| formula | symmetry | case | method | remark | result |
|---|---|---|---|---|---|
| Ti2Se | C2/m | (100) surface, 13.7 Å film | r²SCAN+SOC | - | work function 4.13 eV |
| indium scandium oxide (InScO$_3$) | R3m | (11$\bar{2}$0) slab, 3.4 Å film | HSE06 | - | calculated energy band gap 3.57 eV |
| D03 Fe3Ga | Fm-3m | Si substituting for Fe (next to 8 Fe), 8.33% Si | PBEsol+DMFT | - | max. long-lived d moment (PM state) 2.282 μ_B; largest instantaneous d-electron local moment 2.580 μ_B |
| Fe$_6$CoPt intermetallic | P4/mmm | - | r2SCAN | - | DOS near E$_F$ (about ±0.4 eV) 0.420 states/eV per atom; degree of spin polarisation around E$_F$ -40.30 %; maximum local spin moment 3.095 μ_B |
| nickel vanadium oxide (NiVO$_4$) | Imma | Ta-for-vanadium substitution, 1 in 6 | EV93 | - | total magnetization of the cell 5.991 μ_B; maximum local spin moment 0.781 μ_B |
| barium lanthanum zinc oxide (BaLa$_2$ZnO$_5$) | I4/mcm | Cd-for-Zn substitution, 1 in 4 | r²SCAN+D3(BJ)-ATM | - | ΔE$_{sub}$ 1.63 eV |
| YRhPdZn | F-43m | - | r²SCAN+D3(BJ)-ATM | - | ΔE$_f$ -0.70 eV atom⁻¹ |
| magnesium silicide (Mg$_{15}$Si) | P$\bar{6}$m2 | neutral vacant Mg site (site 2 of 5), 48-atom cell, Si-rich | HSE06 | doubtful: it includes the strain energy of another functional's geometry | E$_f$ 0.79 eV |